At the DFT (r2SCAN) level, the (001) facet of LaCuOTe (lanthanum copper oxytelluride) (#129) shows a γ_surf of 0.67 J m⁻².
At the PBEsol, with independent particles level, MnP-type PdGe (Pnma) (gap: HSE06, wavelength: 248, period: 100, width: 30, height: 150) shows an optical constant n of the film at a wavelength of 248 nm of 2.01 and an Im(ñ) of the film at 248 nm of 2.43.
According to r²SCAN+rVV10, SbSeTh (#129) has a shear modulus of elasticity of 41 GPa and a modulus of elasticity of 107 GPa.
At the HSEsol level, K3SbSe4 (potassium tetraselenoantimonate) (#161) shows a net spin moment of 0.00 μB per atom.
According to Boltzmann equation in r²SCAN+U, MoO5P (#9) (remark: without scattering by spins) has a ratio of maximum to minimum directional lattice thermal conductivity at 300 K from the Boltzmann transport equation with r2SCAN+U of 2.21, a r2SCAN+U BTE phonon thermal conductivity κph in the direction of poorest heat conduction at 300 K of 3.30 W/m-K and an average κ_lat (r2SCAN+U, 300 K) of 5.10 W/m-K.
At the DFT (r2SCAN) level, PSY2 (#166) shows a shear modulus of elasticity of 62 GPa and a modulus of elasticity of 153 GPa.
At the r²SCAN+DMFT at 600 K with a fixed double counting, paramagnetic, with an assumed rate for phonons level, Fe2Ga (#62) shows a DMFT resistivity at 600 K of 125 μΩ cm and a Seebeck coefficient S of the paramagnetic phase at T = 600 K from DMFT of -3 μV/K.
According to DFT (r2SCAN), the (0001) facet of ClSbSr2 (#166) has a γ_surf of 0.28 J m⁻².
According to DFT (r2SCAN), O4SbTa (#52) has a mass per unit volume of 7.41 g/cm³, a formation energy with respect to competing phases of -36 meV per atom and a cohesive energy of 6.03 eV/atom. Experimentally, O4SbTa (stibiotantalite, Pna21) has a density of 7.53 g/cm³.
At the DFT (r2SCAN) level, the (111) facet of InLa2Te (#225) shows a γ_surf of 0.39 J m⁻².
At the DFT (r2SCAN) level, the (0001) facet of BaO6TeZr (#163) (remark: may be polar) shows a γ_surf of 1.71 J m⁻².
At the r²SCANh level, Ag2CdSiTe4 (#121) shows a volume per atom of 31.4 Å3/atom.
At the Ziman's formula (on r²SCAN's electron-phonon coupling, with PBEsol's spin-orbit correction) level, Se2Ta5 (#139) shows a d ln ρe-ph/dT at T = 300 K (r2SCAN, SOC-corrected where applicable) of 0.352 % per K.
According to r²SCAN+rVV10, with independent particles, NiO (nickel oxide) (#225) (gap: own, wavelength: 193, period: 100, width: 30, height: 150) has an optical constant n of the film at a wavelength of 193 nm of 1.90 and an Im(ñ) of the film at 193 nm of 0.64.
At the DFT-PBEsol level, AlGa2InO6 (#33) shows a net spin moment of 0.00 μB per atom.
At the r²SCAN, for one domain at 0 K level, ZnGa2GeN4 (Pmn21) shows an absolute c-axis piezoelectric strain coefficient d33 of 2.5 pC/N.
According to DFT (r2SCAN), AgNdO2 (#166) (remark: 4f levels left out) has a theoretical band gap of 3.02 eV.
According to hybrid DFT (HSE06), PbFCl-type barium fluoroiodide has a theoretical band gap of 5.05 eV.
At the r²SCAN, from the Fermi surface level, Sn3Sr4Tl (#25) shows a direction-averaged plasma frequency of 2.17 eV.
According to DFT (r2SCAN), SSc3Se3 (#214) has a shear modulus of elasticity of 44 GPa and a modulus of elasticity of 107 GPa.
At the DFT (r2SCAN) level, the (312) surface of TiVFe6 (P4/mmm) shows a work function of 4.02 eV.
At the r²SCAN+rVV10 level, Cd2P3SbSn2 (#5) shows a volume per atom of 27.2 Å3/atom.
According to r²SCAN+rVV10, the (213) facet of As4GeHg2Sn (#82) has a γ_surf of 0.65 J m⁻².
At the rev-vdW-DF2 level, Sb3Sn4 (#166) shows a volume per atom of 29.8 Å3/atom.
At the DFT (r2SCAN) level, the (150) facet of AlCHf3 (#63) shows a work function of 3.61 eV.
At the r²SCAN, from the optical spectrum level, half-Heusler NbCoSb (F-43m) shows a Drude plasma frequency of 3.02 eV.
According to r²SCAN with independent particles and HSE06's gap, where absorption reaches 1 per μm, ordered In0.75Ga0.25Sb (#121) has a photon energy at which the absorption coefficient reaches 1 μm⁻¹ of 0.77 eV.
According to DFT (r2SCAN), Ag3Ga8Tb3 (#71) has a volume per atom of 18.8 Å3/atom.
At the DFT (r2SCAN) level, Ti4Al2CO (P-3m1) shows a phonon mean free path at 50% cumulative lattice thermal conductivity at 300 K (BTE, r2SCAN) of 33.5 nm and a 4-phonon to total scattering rate ratio for heat-carrying modes (phonon BTE, r2SCAN, 300 K) of 9.7 %.
At the r²SCAN+rVV10 level, Ni2PdS4 (#74) shows a spin polarization of the current (negative for minority spin) of 86 %, a root-mean-square band velocity at EF of 2.98 10⁵ m/s, a smallest unscreened plasma frequency for any polarisation direction of 2.36 eV, a ρ × λ of 25.9 10⁻¹⁶ Ω m², a ρλ along the best axis of 23.6 10⁻¹⁶ Ω m² and a resistivity times electron mean free path along the axis where the product is largest of 27.5 10⁻¹⁶ Ω m².
According to hybrid DFT (HSE06), Ag3Ga3S8Si (#81) has a theoretical band gap of 2.85 eV.
At the DFT (r2SCAN) level, AgAlTe2 (I-42d) shows a high-frequency dielectric constant ε∞ (r2SCAN) of 7.60.